First-principles data

## Zr2CAs (P6_3/mmc)
LDA (VWN) results
DOS within ~0.2 eV of EF: 0.576 states/eV per atom

## Hf2W3CN4 (P3m1)
WC results
remark: doubtful: it includes the strain energy of another functional's geometry
formation energy per atom: -0.84 eV atom⁻¹